Computed values

HSE06 gives a substitutional Hf impurity at the Ga site neighboring a substitutional Mg impurity at the Ga site in β-Ga2O3 (C2/m) (charge +1, spin 1/2, on the Ga site with 6 O at a mean 2.00 Å and the Ga site with 6 O at a mean 2.00 Å, about C1 symmetry, nucleus: Mg with 6 O at 1.98 to 2.12 Å, part of the defect, 2.12 Å from the atom with the most spin) (remark: the isotropic part lacks core polarization) an isotropic ²⁵Mg hyperfine coupling a of 2.11 MHz and an axial ²⁵Mg hyperfine coupling b (A∥ = a + 2b) of -0.29 MHz.

PBEsol on HSE06 geometries gives a substitutional B impurity at the Mg site neighboring a substitutional Sc impurity at the Mg site in MgO (charge -1, spin 1/2, about Cs symmetry, nucleus: Mg with 6 O at 2.01 to 2.40 Å and 1 B at 2.33 Å, 2.33 Å from the atom with the most spin, mean of 2 alike) (remark: the isotropic part lacks core polarization) an isotropic ²⁵Mg hyperfine coupling a of -3.87 MHz and an axial ²⁵Mg hyperfine coupling b (A∥ = a + 2b) of -0.60 MHz.

DD-PBE0 on HSE06 geometries gives C on O's site next to Mg on Zr's site in monoclinic ZrO2 (P21/c) (charge +1, spin 1/2, on the O site with 3 Zr at a mean 2.09 Å, about C1 symmetry, nucleus: Mg with 4 O at 1.95 to 2.05 Å and 1 C at 2.10 Å, part of the defect, 2.1 Å from the atom with the most spin) (remark: this charge is never the stable one; the isotropic part lacks core polarization) an isotropic ²⁵Mg hyperfine coupling a of -43.0 MHz and an axial ²⁵Mg hyperfine coupling b (A∥ = a + 2b) of -3.14 MHz.

PBEsol on HSE06 geometries gives a substitutional Mg impurity at the Al site neighboring a substitutional Zr impurity at the Al site in α-Al2O3 (charge -1, spin 1/2, about C1 symmetry, nucleus: Mg with 6 O at 1.92 to 2.13 Å, part of the defect, 2.83 Å from the atom with the most spin) (remark: the isotropic part lacks core polarization) an isotropic ²⁵Mg hyperfine coupling a of 0.02 MHz and an axial ²⁵Mg hyperfine coupling b (A∥ = a + 2b) of -0.21 MHz.

HSE06 gives a substitutional Mg impurity at the Si site in 3C-SiC (F-43m) (3C polytype, charge +1, spin 3/2, about Td symmetry, nucleus: Mg with 4 C at 2.13 Å, part of the defect, 2.13 Å from the atom with the most spin) (remark: the isotropic part lacks core polarization) an isotropic ²⁵Mg hyperfine coupling a of 12.0 MHz and an axial ²⁵Mg hyperfine coupling b (A∥ = a + 2b) of 0.00 MHz.

PBEsol on HSE06 geometries gives a substitutional Al impurity at the Ga site neighboring a substitutional Mg impurity at the Ga site in GaN (charge 0, spin 1/2, about C1 symmetry, nucleus: Mg with 4 N at 2.04 to 2.05 Å, part of the defect, 2.05 Å from the atom with the most spin) (remark: may not be the lowest state of this charge; not fully relaxed; the cell is far too small for this state; not a gapped ground state in this method; the isotropic part lacks core polarization) an isotropic ²⁵Mg hyperfine coupling a of 0.90 MHz and an axial ²⁵Mg hyperfine coupling b (A∥ = a + 2b) of -0.12 MHz.

PBEsol on HSE06 geometries gives a substitutional Mg impurity at the Hf site neighboring a substitutional Ti impurity at the Hf site in monoclinic HfO2 (P2_1/c) (charge -1, spin 1/2, about C1 symmetry, nucleus: Mg with 6 O at 2.09 to 2.28 Å, part of the defect, 2.16 Å from the atom with the most spin) (remark: this charge is never the stable one; the isotropic part lacks core polarization) an isotropic ²⁵Mg hyperfine coupling a of 2.10 MHz and an axial ²⁵Mg hyperfine coupling b (A∥ = a + 2b) of -0.17 MHz.

r2SCAN on HSE06 geometries gives a substitutional Li impurity at the Zn site neighboring a substitutional Mg impurity at the Zn site in ZnO (charge 0, spin 1/2, about Cs symmetry, nucleus: Mg with 4 O at 1.93 to 1.97 Å, part of the defect, 3.28 Å from the atom with the most spin) (remark: the isotropic part lacks core polarization) an isotropic ²⁵Mg hyperfine coupling a of 0.23 MHz and an axial ²⁵Mg hyperfine coupling b (A∥ = a + 2b) of -0.03 MHz.

PBEsol on HSE06 geometries predicts that a substitutional Mg impurity at the Ti site neighboring an O vacancy in antiferrodistortive SrTiO3 (charge +1, spin 1/2, on the O site with 4 Sr and 2 Ti at a mean 2.49 Å, about C1 symmetry, nucleus: Mg with 5 O at 1.94 to 2.01 Å, part of the defect, 4.21 Å from the atom with the most spin) (remark: this charge is never the stable one; some of the distortion may be the host's own; the isotropic part lacks core polarization) has an isotropic ²⁵Mg hyperfine coupling a of 0.00 MHz and an axial ²⁵Mg hyperfine coupling b (A∥ = a + 2b) of -0.04 MHz.

HSE06 gives B on a lattice site neighboring Mg on a lattice site in diamond (C) (charge +1, spin 1, about C3v symmetry, nucleus: Mg with 1 B at 1.87 Å and 11 C at 1.92 to 2.57 Å, part of the defect, 1.92 Å from the atom with the most spin) (remark: the isotropic part lacks core polarization) an isotropic ²⁵Mg hyperfine coupling a of 20.2 MHz and an axial ²⁵Mg hyperfine coupling b (A∥ = a + 2b) of 2.51 MHz.